Computed values

Within DFT (r2SCAN), Ca7Mn16BeAs16 (space group Cm) is found to have a density ρ of 4.61 g cm⁻³, an energy relative to the most stable decomposition products of 37 meV per atom and a cohesion energy of 3.71 eV per atom.
NiNb3F18 (space group R32) was studied in r2SCAN+rVV10, where its density ρ equals 3.98 g cm⁻³, its energy relative to the most stable decomposition products equals 43 meV per atom and its cohesion energy equals 4.94 eV per atom.
Within DFT (r2SCAN), Th2Rh2Pt4Ga (space group C2/m) is found to have an average volume per atom of 18.5 Å³ per atom.
LiCu3ZnSi2S7 (space group Cc) was studied in DFT (r2SCAN), where its average volume per atom equals 18.0 Å³ per atom.
Within the study of adsorption in HSE06+D4 (starting from r2SCAN's structures), the (0001) surface of LiIrO2 (space group R-3m) (slab: large) is found to have a ΔE_ads(CO) at the HSE06-D4 level of -0.45 eV.
Within HSE06, as a correction to r2SCAN+rVV10, the (110) surface of SbO(AsO4) (space group C2/c) is found to have an ionisation energy calculated with HSE06 of 11.63 eV.
MnSn2O5 (space group Cmcm) was studied in hybrid DFT (HSE06), where its computed bandgap equals 1.56 eV.
The (0001) surface of Cs4Au3 (space group R-3m) was studied in r2SCAN+rVV10, where its surface energy per unit area equals 0.12 J/m2.